{"compound": "MnSnS₃", "space_group": "P2₁/m", "method": "rev-vdW-DF2", "density [g/cm³]": 3.869, "mean distance to the nearest neighbour [Å]": 2.405, "lattice constant a [Å]": 7.223, "lattice constant b [Å]": 3.638, "lattice constant c [Å]": 9.026, "β of the conventional cell [°]": 102.4}
{"compound": "Mg3HfZr12", "space_group": "P4/mmm", "system": "Cu substituting for Mg (site 1 of 2), 1 in 6", "method": "r2SCAN", "lattice constant a [Å]": 4.488, "lattice constant c [Å]": 17.77, "mean distance from the doped site to its 12 nearest neighbours [Å]": 3.087, "change in volume per atom [%]": -1.430}